Task: estimate the HSE06 ΔSCF on r2SCAN+rVV10 geometries result for a surface Si atom (bonded to 3 Si, and to Si of the adsorbate; 0.4 Å below the adsorbate-free surface's top heavy atom) beside intact adsorbed SiH2(NEt2)2 on unpassivated silicon (100) in the p(2×2) tilted-dimer structure (surface coverage 0.42 nm⁻²) (remark: its lab check passed, but had no case like this; partly dissociated, with a bond stretched by over 18%; at best metastable, as a reacted form is lower).
Answer: core-level Si 2p3/2 binding energy (from the vacuum level of the adsorbate-free surface, calibrated to one measured line) 104.30 eV and core-level Si 2p3/2 binding-energy shift (relative to the substrate's own line) 0.01 eV

Task: estimate the PBEsol ΔSCF on r2SCAN+rVV10 geometries result for a surface Si atom (bonded to 3 N, and to N of the adsorbate; 0.2 Å below the adsorbate-free surface's top heavy atom; one of 2 alike) beside reacted Ta(NMe2)5 (split into C8H23N4Ta (on N and Si), H (on N) and C2H6N (on Si)) on adsorbate-free β-Si3N4(0001) (surface coverage 0.67 nm⁻²) (remark: its lab check passed, but had no case like this; the surface is metastable, as it has a lower form; other products may be lower).
Answer: core-level Si 2p3/2 binding energy (from the vacuum level of the adsorbate-free surface, calibrated to one measured line) 107.01 eV and core-level Si 2p3/2 binding-energy shift (relative to the substrate's own line) 0.28 eV

Q: What does PBEsol ΔSCF on r2SCAN+rVV10 geometries give for a surface Si atom (bonded to 3 Ge, and to O of the adsorbate; 1.6 Å below the adsorbate-free surface's top heavy atom) beside adsorbed atomic O on p(2×2) asymmetric-dimer phase of clean Si0.5Ge0.5(100) (surface coverage 0.82 nm⁻²) (remark: one random arrangement of the alloy; a bond of the surface opens)?
A: The core-level Si 2p3/2 binding energy (from the vacuum level of the adsorbate-free surface, calibrated to one measured line) is 104.94 eV and the core-level Si 2p3/2 binding-energy shift (relative to the substrate's own line) is 0.65 eV.

Q: What does r2SCAN ΔSCF on r2SCAN+rVV10 geometries give for a Si atom (bonded to 3 H and Cl, and to O of the surface) of intact adsorbed SiH3Cl on a-HfO2 functionalized with OH at 6.7 groups/nm² (surface coverage 0.84 nm⁻²) (remark: its lab check passed, but had no case like this; one small patch, and a learned potential made the glass; at best metastable, as a reacted form is lower)?
A: The core-level Si 2p3/2 binding energy (from the vacuum level of the adsorbate-free surface, calibrated to one measured line) is 105.70 eV.

Q: What does r2SCAN ΔSCF on r2SCAN+rVV10 geometries give for a Si atom (in Cl3Si; bonded to 3 Cl, and to O of the surface) of reacted SiHCl3 (split into Cl3HOSi (with OH from the slab, with no bond to the surface) and H (on Ge)) on (2×1)-reconstructed Ge(100) surface with one Ge–OH and one Ge–H per dimer, all Ge–OH on the same side of the row (surface coverage 0.78 nm⁻²) (remark: its lab check passed, but had no case like this; other products may be lower)?
A: The core-level Si 2p3/2 binding energy (from the vacuum level of the adsorbate-free surface, calibrated to one measured line) is 108.31 eV.

Q: What does HSE06 ΔSCF on r2SCAN+rVV10 geometries give for a Si atom (in C2H6ClO3Si; bonded to O, C and Cl, and to O of the surface) of the adsorbed product of the step O-SiMe2Cl* + O3 → O-SiMeCl(OOOMe)* (earlier: SiMe2Cl2 binds at O-H and loses Cl as HCl) on α-cristobalite SiO2(101) surface with 4.9 single silanol groups per nm² (surface coverage 0.61 nm⁻²) (remark: its lab check passed, but had no case like this; the product may have lower forms)?
A: The core-level Si 2p3/2 binding energy (from the vacuum level of the adsorbate-free surface, calibrated to one measured line) is 108.29 eV and the core-level Si 2p3/2 binding-energy shift (relative to the substrate's own line) is -0.41 eV.

Q: What does PBEsol ΔSCF on r2SCAN+rVV10 geometries give for a Si atom (bonded to 3 O and C) of intact adsorbed (3-aminopropyl)triethoxysilane on Ru(0001), with a quarter layer of O in hcp hollows (2×2) (coverage 0.57 per nm²) (remark: its lab check passed, but had no case like this)?
A: The core-level Si 2p3/2 binding energy (from the Fermi level, calibrated to one measured line) is 102.20 eV.

Task: estimate the PBEsol ΔSCF on r2SCAN+rVV10 geometries result for a surface Si atom (bonded to 2 Si and 4 Ti, and to Si of the adsorbate; 0.1 Å below the adsorbate-free surface's top heavy atom; one of 2 alike) beside reacted SiI4 (split into Si (on Si and Ti) and 4 × I (on Ti)) on bare C54-TiSi2(001) (coverage 0.64 per nm²) (remark: its lab check passed, but had no case like this; the thin slab distorts; the surface is metastable, as it has a lower form; other products may be lower).
Answer: core-level Si 2p3/2 binding energy (from the Fermi level, calibrated to one measured line) 99.25 eV and core-level Si 2p3/2 binding-energy shift (relative to the substrate's own line) 0.10 eV

Q: What does r2SCAN ΔSCF on r2SCAN+rVV10 geometries give for a Si atom (bonded to 3 H and N, and to 2 Mo of the surface) of intact adsorbed SiH3(NEt2) on pristine Mo(110) (surface coverage 0.89 nm⁻²) (remark: its lab check passed, but had no case like this; at best metastable, as a reacted form is lower)?
A: The core-level Si 2p3/2 binding energy (from the Fermi level, calibrated to one measured line) is 100.31 eV.

Task: estimate the PBEsol ΔSCF on r2SCAN+rVV10 geometries result for a Si atom (in C3H9Si; bonded to 3 C, and to O of the surface) of reacted SiMe3Cl (split into C3H9Si (on O) and Cl (on Al)) on bare α-Al2O3(1-102) (coverage 0.82 per nm²) (remark: its lab check passed, but had no case like this; other products may be lower).
Answer: core-level Si 2p3/2 binding energy (from the vacuum level of the adsorbate-free surface, calibrated to one measured line) 106.39 eV

Task: estimate the RPBE ΔSCF on r2SCAN+rVV10 geometries result for a surface Si atom (bonded to 4 Ni and Si, and to Cl and W of the adsorbate; 0.1 Å above the adsorbate-free surface's top heavy atom) beside intact adsorbed WCl5 on clean NiSi(010) slab (Miller indices referred to the Pnma cell with b shortest) (surface coverage 0.89 nm⁻²) (remark: its lab check passed, but had no case like this; the thin slab distorts; the surface is metastable, as it has a lower form; at best metastable, as a reacted form is lower).
Answer: core-level Si 2p3/2 binding energy (from the Fermi level, calibrated to one measured line) 100.06 eV and core-level Si 2p3/2 binding-energy shift (relative to the substrate's own line) 0.39 eV

Q: What does HSE06 ΔSCF on r2SCAN+rVV10 geometries give for a Si atom (bonded to 2 H and 2 N, and to O of the surface) of intact adsorbed SiH2(NEt2)2 on hydroxylated monoclinic ZrO2(-111), with 4.5 bridging OH per nm² (coverage 0.75 per nm²) (remark: its lab check passed, but had no case like this; a bond of the surface opens)?
A: The core-level Si 2p3/2 binding energy (from the vacuum level of the adsorbate-free surface, calibrated to one measured line) is 105.82 eV.

Task: estimate the r2SCAN ΔSCF on r2SCAN+rVV10 geometries result for a Si atom (in H8NSi3; bonded to 3 H and N; Si-N 1.84 Å) of reacted trisilylamine (split into H8NSi3 (on Ga and O) and H (on Ga)) on adsorbate-free β-Ga2O3(010) (surface coverage 0.73 nm⁻²) (remark: its lab check passed, but had no case like this; the surface is metastable, as it has a lower form; other products may be lower).
Answer: core-level Si 2p3/2 binding energy (from the vacuum level of the adsorbate-free surface, calibrated to one measured line) 107.59 eV

Q: What does PBEsol ΔSCF on r2SCAN+rVV10 geometries give for a surface Si atom (bonded to 3 C, and to O of the adsorbate; level with the adsorbate-free surface's top heavy atom) beside reacted MeOH (split into CH3O (on Si) and H (on C)) on adsorbate-free 4H-SiC(11-20) surface (surface coverage 0.93 nm⁻²) (remark: other products may be lower)?
A: The core-level Si 2p3/2 binding energy (from the vacuum level of the adsorbate-free surface, calibrated to one measured line) is 105.37 eV and the core-level Si 2p3/2 binding-energy shift (relative to the substrate's own line) is -0.20 eV.

Task: estimate the PBEsol ΔSCF on r2SCAN+rVV10 geometries result for a Si atom (bonded to 3 Co of the surface) of reacted SiI4 (split into Si (on Co) and 4 × I (on Co)) on pristine Co(0001) (surface coverage 1.19 nm⁻²) (remark: its lab check passed, but had no case like this; other products may be lower).
Answer: core-level Si 2p3/2 binding energy (from the Fermi level, calibrated to one measured line) 99.22 eV

Task: estimate the r2SCAN ΔSCF on r2SCAN+rVV10 geometries result for a Si atom (in Cl5Si2; bonded to 3 Cl and Si) of the adsorbed product of the step O-H* + Si2Cl6 → O-Si(SiCl3)Cl2* + HCl (SiCl3 = trichlorosilyl) on hydroxylated anatase TiO2(001), with 4.7 terminal OH per nm² (coverage 0.78 per nm²) (remark: its lab check passed, but had no case like this; the real surface's full reconstruction is left out; the product may have lower forms).
Answer: core-level Si 2p3/2 binding energy (from the vacuum level of the adsorbate-free surface, calibrated to one measured line) 108.08 eV

Q: What does RPBE ΔSCF on r2SCAN+rVV10 geometries give for a Si atom (bonded to 3 H and N) of intact adsorbed trisilylamine on clean, distorted cubic TaN(100) surface (surface coverage 0.65 nm⁻²) (remark: its lab check passed, but had no case like this; the thin slab distorts; the surface is metastable, as it has a lower form; the slab is probably too thin, so it may be 0.4 eV off; at best metastable, as a reacted form is lower; a bond of the surface opens)?
A: The core-level Si 2p3/2 binding energy (from the Fermi level, calibrated to one measured line) is 101.57 eV.

Q: What does RPBE ΔSCF on r2SCAN+rVV10 geometries give for a Si atom (in Br3Si; bonded to 3 Br, and to Ti of the surface) of reacted SiBr4 (split into Br3Si (on Ti) and Br (on Ti)) on bare TiN (100) substrate (surface coverage 0.86 nm⁻²) (remark: its lab check passed, but had no case like this; other products may be lower)?
A: The core-level Si 2p3/2 binding energy (from the Fermi level, calibrated to one measured line) is 101.52 eV.

Q: What does r2SCAN ΔSCF on r2SCAN+rVV10 geometries give for a Si atom (bonded to 2 Cl, and to 3 Ir of the surface) of intact adsorbed SiCl2 on pristine Ir(111) (surface coverage 0.98 nm⁻²) (remark: its lab check passed, but had no case like this; at best metastable, as a reacted form is lower)?
A: The core-level Si 2p3/2 binding energy (from the Fermi level, calibrated to one measured line) is 100.45 eV.

Q: What does RPBE ΔSCF on r2SCAN+rVV10 geometries give for a surface Si atom (bonded to 3 Co and 2 Si, and to Cl of the adsorbate; level with the adsorbate-free surface's top heavy atom) beside reacted SnCl4 (split into Cl2Sn (on Co and Si) and 2 × Cl (on Co and Si)) on Si-terminated bare CoSi2(111) surface (outermost trilayer Si-Co-Si) (surface coverage 0.91 nm⁻²) (remark: its lab check passed, but had no case like this; other products may be lower)?
A: The core-level Si 2p3/2 binding energy (from the Fermi level, calibrated to one measured line) is 99.75 eV and the core-level Si 2p3/2 binding-energy shift (relative to the substrate's own line) is 0.25 eV.

Q: What does r2SCAN ΔSCF on r2SCAN+rVV10 geometries give for a Si atom (in Cl2Si; bonded to 2 Cl, and to 2 O of the surface) of the adsorbed product of the step SiCl3* → SiCl2* + Cl* (earlier: Si2Cl6 dissociates at its bond to SiCl3; SiCl3 = trichlorosilyl) on bare w-ZnO(10-10) (surface coverage 0.75 nm⁻²) (remark: its lab check passed, but had no case like this; the product may have lower forms)?
A: The core-level Si 2p3/2 binding energy (from the vacuum level of the adsorbate-free surface, calibrated to one measured line) is 108.05 eV.

Task: estimate the PBEsol ΔSCF on r2SCAN+rVV10 geometries result for a Si atom (bonded to 2 H and 2 Cl, and to O of the surface) of intact adsorbed SiH2Cl2 on AlN(10-10) with coadsorbed OH and H, one on each first-layer Al and N atom, respectively (surface coverage 1.08 nm⁻²) (remark: its lab check passed, but had no case like this; the surface is metastable, as it has a lower form).
Answer: core-level Si 2p3/2 binding energy (from the vacuum level of the adsorbate-free surface, calibrated to one measured line) 106.70 eV